First-principles data

We ran GGA-PBE on monoclinic ordered Bi4Te1.5Se1.5 (C2/m, monoclinic) and found that its lattice constant a is 28.26 Å, its lattice constant b is 4.423 Å, its lattice constant c is 7.639 Å, its density is 8.002 g/cm³, its mean distance to the nearest neighbour is 3.025 Å and its β of the conventional cell is 95.00 °.

We ran r²SCAN on rhombohedral Zr2CN (R-3m, rhombohedral) and found that its lattice constant a is 3.287 Å and its lattice constant c is 16.15 Å.

We ran GGA-PBEsol on orthorhombic InGaAlSb3 (Imm2, orthorhombic) and found that its lattice constant a is 4.439 Å, its lattice constant b is 4.445 Å and its lattice constant c is 18.71 Å.

When monoclinic ordered Sc0.5Al0.5N (C2/m, monoclinic) (+1% in-plane biaxial strain, (001)-oriented (pseudocubic {311})) is calculated with GGA-PBEsol, the lattice constant a is 10.13 Å, the lattice constant b is 3.055 Å and the lattice constant c is 5.239 Å.

When a Mn atom occupying a Fe lattice site (next to 4 Co, 4 Ni and 4 Pt) in orthorhombic Fe2Co3PtNi2 (Pmmm, orthorhombic) (12.5% Mn-doped) is calculated with GGA-PBEsol, the lattice constant a is 3.587 Å, the lattice constant b is 3.594 Å, the lattice constant c is 7.011 Å, the mean distance from the doped site to its 12 nearest neighbours is 2.570 Å and the change in volume per atom is 0.245 %.

We ran GGA-PBE on a Li atom occupying a Pd lattice site in tetragonal GdPd2P2 (I4/mmm, tetragonal) (on 1 of 10 sublattice sites) and found that its lattice constant a is 4.083 Å, its lattice constant c is 10.06 Å, its mean distance from the doped site to its 4 nearest neighbours is 2.463 Å and its change in volume per atom is -0.717 %.

When orthorhombic Ti4CN3 (Pmmm, orthorhombic) is calculated with LDA, the lattice constant a is 2.972 Å, the lattice constant b is 4.186 Å and the lattice constant c is 5.947 Å.

We ran r²SCAN on Na substituting for Ca (5-fold site) in Ca2Mg4AsN3 (P1) (1 in 6) and found that its lattice constant a is 3.547 Å, its lattice constant b is 6.739 Å, its lattice constant c is 7.500 Å, its mean distance from the doped site to its 5 nearest neighbours is 2.688 Å and its change in volume per atom is -0.689 %.

When monoclinic Zr2O2STe (P21, monoclinic) is calculated with LDA, the lattice constant a is 5.810 Å, the lattice constant b is 5.791 Å, the lattice constant c is 5.845 Å, the density is 6.322 g/cm³, the mean distance to the nearest neighbour is 2.283 Å and the β of the conventional cell is 91.95 °.

When HfTiSi4 (Amm2) is calculated with GGA-PBE, the lattice constant a is 3.619 Å, the lattice constant b is 3.612 Å, the lattice constant c is 14.12 Å, the density is 6.095 g/cm³, the mean distance to the nearest neighbour is 2.538 Å and the shortest distance between two atoms is 2.409 Å.

When rhombohedral PdNiSi4 (R-3m, rhombohedral) is calculated with GGA-PBEsol, the lattice constant a is 3.932 Å, the lattice constant c is 19.48 Å, the density is 5.299 g/cm³, the mean distance to the nearest neighbour is 2.365 Å and the shortest distance between two atoms is 2.320 Å.

When θ-TaN (P-6m2) is calculated with r²SCAN, the lattice constant a is 2.940 Å and the lattice constant c is 2.889 Å. Measurements on it find a = 2.936, c = 2.886 Å (WC type).

We ran GGA-PBEsol on a C atom occupying a N lattice site in tetragonal Cu2NF (P-4m2, tetragonal) (25% C-doped) and found that its lattice constant a is 2.838 Å, its lattice constant c is 5.641 Å, its mean distance from the doped site to its 4 nearest neighbours is 1.868 Å and its change in volume per atom is -0.865 %.

When a P atom occupying a S lattice site (site 1 of 4) in orthorhombic ordered W0.75Mo0.25S2 (Pmm2, orthorhombic) (on 1 of 16 sublattice sites) is calculated with PBE+D3(BJ), the lattice constant a is 3.165 Å, the lattice constant b is 11.93 Å, the lattice constant c is 5.479 Å, the mean distance from the doped site to its 3 nearest neighbours is 2.415 Å and the change in volume per atom is -0.945 %.

We ran GGA-PBEsol on orthorhombic In2AlN3 (Cmc21, orthorhombic) and found that its lattice constant a is 10.18 Å, its lattice constant b is 5.857 Å and its lattice constant c is 5.440 Å.

When B substituting for N (next to 4 Hf and 2 Ti) in HfTi2N3 (I4/mmm) (1 in 15) is calculated with r²SCAN, the lattice constant a is 3.097 Å, the lattice constant c is 13.09 Å, the mean distance from the doped site to its 6 nearest neighbours is 2.210 Å and the change in volume per atom is 1.275 %.

We ran GGA-PBEsol on a Cd atom occupying a Sc lattice site (site 1 of 2) in rhombohedral LuSc3N4 (R-3m, rhombohedral) (on 1 of 12 sublattice sites) and found that its lattice constant a is 3.219 Å, its lattice constant c is 31.46 Å, its mean distance from the doped site to its 6 nearest neighbours is 2.375 Å and its change in volume per atom is 1.127 %.

We ran rev-vdW-DF2 on trigonal ordered W0.5Mo0.5Se0.25Te1.75 (P3m1, trigonal) and found that its lattice constant a is 3.504 Å and its lattice constant c is 27.93 Å.

We ran PBE+D3(BJ) on a Br atom occupying a S lattice site (site 4 of 7) in triclinic ordered SnS1.75Se0.25 (P1, triclinic) (on 1 of 14 sublattice sites) and found that its lattice constant a is 3.721 Å, its lattice constant b is 6.411 Å, its lattice constant c is 12.39 Å, its mean distance from the doped site to its 3 nearest neighbours is 2.866 Å and its change in volume per atom is 2.688 %.

When an Ag atom occupying a Mg lattice site in trigonal ordered Mg0.25Zn0.75O (P3m1, trigonal) (on 1 of 4 sublattice sites) is calculated with GGA-PBE, the lattice constant a is 3.300 Å, the lattice constant c is 10.68 Å, the mean distance from the doped site to its 4 nearest neighbours is 2.219 Å and the change in volume per atom is 1.927 %.

We ran r²SCAN on a Te atom occupying a Sb lattice site (next to 4 Ga) in monoclinic Ga2AlAsSb2 (C2, monoclinic) (on 1 of 10 sublattice sites) and found that its lattice constant a is 6.031 Å, its lattice constant b is 17.91 Å, its lattice constant c is 4.238 Å, its mean distance from the doped site to its 4 nearest neighbours is 2.736 Å and its change in volume per atom is 1.001 %.

When a H atom occupying an O lattice site in rhombohedral KBe2BO3F2 (R32, rhombohedral) (on 1 of 12 sublattice sites) is calculated with GGA-PBEsol, the lattice constant a is 4.365 Å, the lattice constant c is 19.27 Å, the mean distance from the doped site to its nearest neighbour is 1.246 Å and the change in volume per atom is 0.002 %.

We ran r²SCAN on a Ti atom occupying a Sc lattice site in L12 ScAl3 (Pm-3m, cubic) (12.5% Ti-doped) and found that its lattice constant a is 4.069 Å, its mean distance from the doped site to its 12 nearest neighbours is 2.845 Å and its change in volume per atom is -1.285 %.

When a Cl atom occupying a S lattice site (site 2 of 7) in monoclinic ordered MoS1.75Se0.25 (Cm, monoclinic) (14.3% Cl-doped) is calculated with PBE+D3(BJ), the lattice constant a is 25.36 Å, the lattice constant b is 3.161 Å, the lattice constant c is 5.449 Å, the mean distance from the doped site to its 3 nearest neighbours is 2.526 Å and the change in volume per atom is 0.854 %.